Computed values

| Crystal | Symmetry | Case | Theory | Result |
|---|---|---|---|---|
| MnIrSn (110) surface | No. 216 | - | learned potential, on a structure that it relaxed and DFT didn't | hydrogen adatom adsorption energy Ead predicted by an ML potential on its own relaxed structure -0.56 eV; E_ads(OH) from MLIP relaxation -0.71 eV; ΔE_ads(H) − ΔE_ads(OH) (MLIP energies, MLIP-relaxed geometry) 0.14 eV |
| LaPb₂ (001) surface | No. 141 | - | learned potential, on a structure that it relaxed and DFT didn't | hydrogen adatom adsorption energy Ead predicted by an ML potential on its own relaxed structure 0.03 eV; nitrogen adatom adsorption energy Ead predicted by an ML potential on its own relaxed structure -0.23 eV; ΔE_ads(H*) − ΔE_ads(N*) (MLFF energies, MLFF-optimised structures) 0.25 eV |
| Ni2ZnGe | Fm-3m | (110) surface | PET-MAD, on a structure that it relaxed and DFT didn't | hydrogen adatom adsorption energy Ead predicted by an ML potential on its own relaxed structure -0.55 eV; E_ads(CH₃) from MLIP relaxation 0.74 eV; ΔE_ads(H) − ΔE_ads(CH₃) (MLIP energies, MLIP-relaxed geometry) -1.29 eV |
| LaCuSn (10-12) surface | No. 194 | - | learned potential, on a structure that it relaxed and DFT didn't | hydrogen adatom adsorption energy Ead predicted by an ML potential on its own relaxed structure -1.05 eV; carbon adatom adsorption energy Ead predicted by an ML potential on its own relaxed structure 2.15 eV; E_ads(CH₃) from MLIP relaxation -0.28 eV |
| Mn₄Cu₃As₄ (101) surface | No. 121 | - | learned potential, on a structure that it relaxed and DFT didn't | hydrogen adatom adsorption energy Ead predicted by an ML potential on its own relaxed structure -0.34 eV; E_ads(CH₃) from MLIP relaxation 0.75 eV; ΔE_ads(H) − ΔE_ads(CH₃) (MLIP energies, MLIP-relaxed geometry) -1.08 eV |
| LaPtIn (11-21) surface | No. 189 | - | learned potential, on a structure that it relaxed and DFT didn't | hydrogen adatom adsorption energy Ead predicted by an ML potential on its own relaxed structure -0.48 eV; E_ads(CH₃) from MLIP relaxation 0.33 eV; ΔE_ads(H) − ΔE_ads(CH₃) (MLIP energies, MLIP-relaxed geometry) -0.81 eV |
| PaNiSb₂ (001) surface | No. 129 | - | PET-MAD, on a structure that it relaxed and DFT didn't | hydrogen adatom adsorption energy Ead predicted by an ML potential on its own relaxed structure -0.26 eV; E_ads(CO) from MLIP relaxation -1.80 eV; ΔE_ads(H) − ΔE_ads(CO) (MLIP energies, MLIP-relaxed geometry) 1.54 eV |
| Hf2PdBi2 | I4/mmm | (001) surface | PET-MAD, on a structure that it relaxed and DFT didn't | hydrogen adatom adsorption energy Ead predicted by an ML potential on its own relaxed structure 0.48 eV; E_ads(CO) from MLIP relaxation -0.18 eV; ΔE_ads(H) − ΔE_ads(CO) (MLIP energies, MLIP-relaxed geometry) 0.66 eV |
| ErNi₂Sn (0001) surface | No. 194 | - | learned potential, on a structure that it relaxed and DFT didn't | hydrogen adatom adsorption energy Ead predicted by an ML potential on its own relaxed structure -0.89 eV; E_ads(CH₃) from MLIP relaxation 0.07 eV; ΔE_ads(H) − ΔE_ads(CH₃) (MLIP energies, MLIP-relaxed geometry) -0.96 eV |
| LaCo₂As₂ (001) surface | No. 139 | - | learned potential, on a structure that it relaxed and DFT didn't | hydrogen adatom adsorption energy Ead predicted by an ML potential on its own relaxed structure -0.33 eV; nitrogen adatom adsorption energy Ead predicted by an ML potential on its own relaxed structure -0.18 eV; ΔE_ads(H*) − ΔE_ads(N*) (MLFF energies, MLFF-optimised structures) -0.14 eV |
| MgCu₄Sn (111) surface | No. 216 | - | learned potential, on a structure that it relaxed and DFT didn't | hydrogen adatom adsorption energy Ead predicted by an ML potential on its own relaxed structure -0.74 eV; E_ads(CH₃) from MLIP relaxation 0.27 eV; ΔE_ads(H) − ΔE_ads(CH₃) (MLIP energies, MLIP-relaxed geometry) -1.00 eV |
| NdIr₂P₂ (100) surface | No. 129 | - | learned potential, on a structure that it relaxed and DFT didn't | hydrogen adatom adsorption energy Ead predicted by an ML potential on its own relaxed structure -0.70 eV; E_ads(CH₃) from MLIP relaxation 0.04 eV; ΔE_ads(H) − ΔE_ads(CH₃) (MLIP energies, MLIP-relaxed geometry) -0.75 eV |
| Er₂NiBi₂ (001) surface | No. 115 | - | learned potential, on a structure that it relaxed and DFT didn't | hydrogen adatom adsorption energy Ead predicted by an ML potential on its own relaxed structure 0.69 eV; E_ads(CH₃) from MLIP relaxation 0.99 eV; ΔE_ads(H) − ΔE_ads(CH₃) (MLIP energies, MLIP-relaxed geometry) -0.30 eV |
| NdCu2In | Fm-3m | (110) surface | learned potential, on a structure that it relaxed and DFT didn't | hydrogen adatom adsorption energy Ead predicted by an ML potential on its own relaxed structure -0.87 eV; E_ads(CH₃) from MLIP relaxation -0.06 eV; ΔE_ads(H) − ΔE_ads(CH₃) (MLIP energies, MLIP-relaxed geometry) -0.81 eV |
| Cu6ZnGa | Fm-3m | (111) surface | learned potential, on a structure that it relaxed and DFT didn't | hydrogen adatom adsorption energy Ead predicted by an ML potential on its own relaxed structure -0.27 eV; E_ads(CH₃) from MLIP relaxation 0.94 eV; ΔE_ads(H) − ΔE_ads(CH₃) (MLIP energies, MLIP-relaxed geometry) -1.21 eV |
| MgCu₄In (100) surface | No. 216 | - | learned potential, on a structure that it relaxed and DFT didn't | hydrogen adatom adsorption energy Ead predicted by an ML potential on its own relaxed structure -0.22 eV; E_ads(CH₃) from MLIP relaxation 0.73 eV; ΔE_ads(H) − ΔE_ads(CH₃) (MLIP energies, MLIP-relaxed geometry) -0.95 eV |
| YNiGe2 | Cmcm | (131) surface | learned potential, on a structure that it relaxed and DFT didn't | hydrogen adatom adsorption energy Ead predicted by an ML potential on its own relaxed structure -0.06 eV; carbon adatom adsorption energy Ead predicted by an ML potential on its own relaxed structure 3.11 eV; E_ads(CH₃) from MLIP relaxation 0.63 eV |
| Hf₄Ge₅Sb₃ (001) surface | No. 99 | - | learned potential, on a structure that it relaxed and DFT didn't | hydrogen adatom adsorption energy Ead predicted by an ML potential on its own relaxed structure -0.08 eV; E_ads(OH) from MLIP relaxation -0.07 eV; ΔE_ads(H) − ΔE_ads(OH) (MLIP energies, MLIP-relaxed geometry) -0.01 eV |
| Ni₂RhCu₃Be₄ (001) surface | No. 123 | - | learned potential, on a structure that it relaxed and DFT didn't | hydrogen adatom adsorption energy Ead predicted by an ML potential on its own relaxed structure -0.31 eV; nitrogen adatom adsorption energy Ead predicted by an ML potential on its own relaxed structure 0.31 eV; ΔE_ads(H*) − ΔE_ads(N*) (MLFF energies, MLFF-optimised structures) -0.62 eV |
| NbRhSb (100) surface | No. 62 | - | PET-MAD, on a structure that it relaxed and DFT didn't | hydrogen adatom adsorption energy Ead predicted by an ML potential on its own relaxed structure -0.10 eV; E_ads(CO) from MLIP relaxation -1.49 eV; ΔE_ads(H) − ΔE_ads(CO) (MLIP energies, MLIP-relaxed geometry) 1.40 eV |
| LaCoNi₄ (110) surface | No. 65 | - | learned potential, on a structure that it relaxed and DFT didn't | hydrogen adatom adsorption energy Ead predicted by an ML potential on its own relaxed structure -0.86 eV; nitrogen adatom adsorption energy Ead predicted by an ML potential on its own relaxed structure -1.03 eV; ΔE_ads(H*) − ΔE_ads(N*) (MLFF energies, MLFF-optimised structures) 0.17 eV |
| FeCoGa2 | I4/mmm | (112) surface | PET-MAD, on a structure that it relaxed and DFT didn't | hydrogen adatom adsorption energy Ead predicted by an ML potential on its own relaxed structure -0.68 eV; sulfur adatom adsorption energy Ead predicted by an ML potential on its own relaxed structure -1.90 eV; ΔE_ads(H*) − ΔE_ads(S*) (MLFF energies, MLFF-optimised structures) 1.22 eV |
| TiCoAs | Pnma | (210) surface | learned potential, on a structure that it relaxed and DFT didn't | hydrogen adatom adsorption energy Ead predicted by an ML potential on its own relaxed structure -0.95 eV; nitrogen adatom adsorption energy Ead predicted by an ML potential on its own relaxed structure -0.45 eV; ΔE_ads(H*) − ΔE_ads(N*) (MLFF energies, MLFF-optimised structures) -0.50 eV |
| ZrNi2P2 | P-3m1 | (11-20) surface | learned potential, on a structure that it relaxed and DFT didn't | hydrogen adatom adsorption energy Ead predicted by an ML potential on its own relaxed structure -0.29 eV; E_ads(OH) from MLIP relaxation -1.10 eV; ΔE_ads(H) − ΔE_ads(OH) (MLIP energies, MLIP-relaxed geometry) 0.81 eV |
| W₂CoB₂ (211) surface | No. 71 | - | PET-MAD, on a structure that it relaxed and DFT didn't | hydrogen adatom adsorption energy Ead predicted by an ML potential on its own relaxed structure -0.86 eV; sulfur adatom adsorption energy Ead predicted by an ML potential on its own relaxed structure -2.79 eV; ΔE_ads(H*) − ΔE_ads(S*) (MLFF energies, MLFF-optimised structures) 1.93 eV |
| L21 Cu₂MnAl (100) surface | - | - | learned potential, on a structure that it relaxed and DFT didn't | hydrogen adatom adsorption energy Ead predicted by an ML potential on its own relaxed structure -0.35 eV |
| RhGa3 | Cmcm | (110) surface | learned potential, on a structure that it relaxed and DFT didn't | hydrogen adatom adsorption energy Ead predicted by an ML potential on its own relaxed structure -0.18 eV; oxygen adatom adsorption energy Ead predicted by an ML potential on its own relaxed structure 0.35 eV; ΔE_ads(H*) − ΔE_ads(O*) (MLFF energies, MLFF-optimised structures) -0.53 eV |